First-principles data

Q: What does DFT-r2SCAN give for rhombohedral In$_{2}$C$_{3}$N$_{6}$ in R32?
A: The heat of formation is 0.00 eV per atom.

Task: estimate the r2SCAN+rVV10 result for trigonal ReTiSeTe$_{3}$ in P3m1.
Answer: electronic DOS in a window of about ±0.2 eV centered on the Fermi energy 0.464 states/eV per atom and spin polarization near the Fermi level 6.14 %

Task: estimate the r2SCAN+D3(BJ)-ATM result for monoclinic CaSr$_{2}$BaS$_{4}$ in P2/m.
Answer: ⟨ε$_{∞}$⟩ 4.429 and polarization-averaged long-wavelength refractive index 2.104

Q: What does PET-OMAD-S (machine-learned potential) give for VWSi2C4 in P3m1?
A: The average volume per atom is 11.1 Å³ per atom.